Simulation summary

Crystal & Symmetry & System & Theory & Remark & Result \\
\hline
NbOI$_2$-type NbOBr$_2$ monolayer & - & at -2% strain along the metal-oxygen chain axis with the other axis held, relaxed from a polar start & HSE06 on r2SCAN+rVV10 geometries & not checked against measurements; it has no polar well & computed VBM–CBM gap 1.76 eV \\
rutile TiO2 with 1 Hf for Ti in 8 formula units & - & (001) film at -2% biaxial strain, space group C2/m & DD-PBE0 on r2SCAN+rVV10 geometries & not checked against measurements & computed VBM–CBM gap 3.22 eV \\
sphalerite-structure AlN:Cr (8.33 at.% of cations) & - & cell and ions relaxed to zero stress, single Al$_{44}$Cr$_4$N$_{48}$ SQS cell & DFT (LDA) & the same calculation in HSE06 missed its lab check & computed VBM–CBM gap (counting any defect levels) 0.00 eV \\
wurtzite Al0.67Sc0.33N with Mg on 12.5% of the cation sites and compensating vacancies on 4.17% of the N sites & - & stress-free, one quasi-random Al26Sc16Mg6N46 cell & hybrid DFT (HSE06) & this method missed its lab check & computed VBM–CBM gap (counting any defect levels) 2.48 eV \\
magnesium- and hafnium-codoped wurtzite GaN, with 4.17% and 4.17% of cation sites occupied, respectively & - & cell and ions relaxed to zero stress, single Ga$_{44}$Mg$_2$Hf$_2$N$_{48}$ SQS cell & HSE06 on r2SCAN+rVV10 geometries & this method missed its lab check & computed VBM–CBM gap (counting any defect levels) 3.25 eV \\
wurtzite AlN with Mg on 25% of the cation sites and Zr on 25% of the cation sites, with the dopants filling adjacent basal planes in turn & - & stress-free, Al24Mg12Zr12N48 cell & hybrid DFT (HSE06) & this method missed its lab check & computed VBM–CBM gap (counting any defect levels) 2.96 eV \\
(100) 180° domain wall in orthorhombic Pca21 HfO$_2$ & - & with the tetragonal pattern reversed and the polar layers in register, strained across the polar axis by +3% along a and 0% along b & HSE06 on r2SCAN+rVV10 geometries & not checked against measurements & computed VBM–CBM gap (of a single domain, on the supercell's k-mesh) 6.11 eV; computed VBM–CBM gap (with the walls, on the supercell's k-mesh) 5.71 eV; valence band maximum relative to that of a single domain 0.28 eV; conduction band edge energy referenced to the single-domain conduction band edge -0.12 eV \\
charge-compensated Sr-doped tetragonal HfO$_2$ (P42/nmc) with Sr on 6.25% of cation sites and vacancies on 3.12% of O sites & - & cell and ions relaxed to zero stress, single Hf$_{30}$Sr$_2$O$_{62}$ SQS cell & HSE06 on r2SCAN+rVV10 geometries & not checked against measurements; the tetragonal cell is distorted, and is tetragonal only on average & computed VBM–CBM gap (counting any defect levels) 5.93 eV \\
charge-compensated Sr-doped tetragonal ZrO$_2$ (P42/nmc) with Sr on 3.12% of cation sites and vacancies on 1.56% of O sites & - & epitaxially strained to the (001) plane of the polar phase at -3% biaxial strain, in its own lowest-energy orientation, single Zr$_{31}$SrO$_{63}$ SQS & HSE06 on r2SCAN+rVV10 geometries & not checked against measurements & computed VBM–CBM gap (counting any defect levels) 5.43 eV \\
O-deficient, La-doped monoclinic Hf$_{0.5}$Zr$_{0.5}$O$_2$ (P21/c), 6.25% of cation sites holding La and 1.56% of O sites empty for charge neutrality & - & epitaxially strained to the (111) plane of the polar phase at +3% biaxial strain, in its own lowest-energy orientation, single Hf$_{15}$Zr$_{15}$La$_2$O$_{63}$ SQS & HSE06 on r2SCAN+rVV10 geometries & not checked against measurements & computed VBM–CBM gap (counting any defect levels) 5.09 eV \\
strontium- and tin-codoped wurtzite GaN, with 25% and 25% of cation sites occupied, respectively & - & stress-free, one Ga$_{24}$Sr$_{12}$Sn$_{12}$N$_{48}$ SQS, homogeneous ferroelectric reversal along the path through the layered-hexagonal nonpolar reference & r2SCAN+rVV10 & a structure has almost no gap, so the k-mesh may be too coarse; an electronic state is unsure & computed VBM–CBM gap (at the transition state) 0.13 eV \\
gadolinium-doped wurtzite Al$_{0.75}$Sc$_{0.25}$N (16.7% of cation sites) & - & cell and ions relaxed to zero stress, single Al$_{28}$Sc$_{12}$Gd$_8$N$_{48}$ SQS cell & HSE06 on r2SCAN+rVV10 geometries & this method missed its lab check; 4f levels left out & computed VBM–CBM gap (counting any defect levels) 4.02 eV \\
polar orthorhombic HfO$_2$ (space group Pca2_1) with compensating V_O on 3.12% of O sites and Al on 12.5% of cation sites, the dopants filling adjacent cation planes normal to the b axis in turn & - & mechanically free Hf$_{28}$Al$_4$O$_{62}$ cell, single-domain switching, spacer layers turning polar and polar layers nonpolar & HSE06 on r2SCAN+rVV10 geometries & includes an atom's hop to another site; another path to the same state is lower & computed VBM–CBM gap (at the transition state) 5.29 eV \\
wurtzite Al0.75Sc0.25N with Ca on 2.08% of the cation sites and Hf on 2.08% of the cation sites & - & stress-free, one quasi-random Al34Sc12HfCaN48 cell, lowest unconstrained path found for polarization reversal in 48 formula units & HSE06 on r2SCAN+rVV10 geometries & - & computed VBM–CBM gap (at the transition state) 4.27 eV \\
palladium(IV) fluoride (PdF$_4$) & Fdd2 & - & r2SCAN+rVV10//rev-vdW-DF2 & on a k-mesh that can miss the band edges & computed VBM–CBM gap 1.20 eV \\
molybdenum-doped monoclinic HfO$_2$, S.G. P21/c, cation-site fractions 6.25% Mo and 3.12% compensating vacancies & - & cell and ions relaxed to zero stress, single Hf$_{29}$Mo$_2$O$_{64}$ SQS cell & DFT (r2SCAN) & not checked against measurements & computed VBM–CBM gap (counting any defect levels) 2.04 eV \\
In,Ta-codoped polar orthorhombic ZrO$_2$ (Pca2₁) with 3.12% In and 3.12% Ta on the cation sites & - & 0 GPa, one Zr$_{30}$InTaO$_{64}$ quasirandom supercell, spatially uniform +P to −P switching, tetragonal pathway & HSE06 on r2SCAN+rVV10 geometries & - & computed VBM–CBM gap (at the transition state) 5.50 eV \\
Y–Sc co-doped polar o-phase Hf$_{0.5}$Zr$_{0.5}$O$_2$ (Pca2_1) with Y on 3.12% and Sc on 3.12% of cation sites, compensated by vacancies on 1.56% of O sites & - & stress-free, single Hf$_{15}$Zr$_{15}$YScO$_{63}$ special quasirandom structure, collective polarization reversal through the Pbcm intermediate with oxygen crossing the cation planes & HSE06 on r2SCAN+rVV10 geometries & - & computed VBM–CBM gap (at the transition state) 4.91 eV \\
zinc blende GaN with La on 16.7% of the cation sites & - & stress-free, one quasi-random Ga40La8N48 cell & DFT (r2SCAN) & the same calculation in HSE06 missed its lab check & computed VBM–CBM gap (counting any defect levels) 1.71 eV \\
Hf$_{0.5}$Zr$_{0.5}$O$_2$ in the polar orthorhombic Pca2_1 phase & - & (111) film, ε$_{xx}$ = ε$_{yy}$ = -1%, single SQS cell (Hf$_{16}$Zr$_{16}$O$_{64}$) & DFT (LDA) & not checked against measurements & computed VBM–CBM gap 4.07 eV \\
anatase TiO$_2$ co-doped with 1 Dy substituting for Ti and 1 interstitial H per 8 formula units & - & most stable of the configurations tested, unstressed, P1 space group & DD-PBE0 on r2SCAN+rVV10 geometries & not checked against measurements; 4f levels left out & computed VBM–CBM gap 3.80 eV \\
charge-compensated Be-doped tetragonal HfO$_2$ (P42/nmc) with Be on 3.12% of cation sites and vacancies on 1.56% of O sites & - & epitaxially strained to the (001) plane of the polar phase at -2% biaxial strain, in its own lowest-energy orientation, single Hf$_{31}$BeO$_{63}$ SQS & HSE06 on r2SCAN+rVV10 geometries & not checked against measurements; the tetragonal cell is distorted, and is tetragonal only on average & computed VBM–CBM gap (counting any defect levels) 5.95 eV \\
calcium- and titanium-codoped wurtzite AlN, with 16.7% and 16.7% of cation sites occupied, respectively & - & cell and ions relaxed to zero stress, single Al$_{32}$Ca$_8$Ti$_8$N$_{48}$ SQS cell & hybrid DFT (HSE06) & this method missed its lab check & computed VBM–CBM gap (counting any defect levels) 2.60 eV \\
Ruddlesden-Popper Sr4Ti3O10 & - & (001) film at -1% biaxial strain, space group Cmce & DFT-PBEsol & not checked against measurements & computed VBM–CBM gap 1.95 eV \\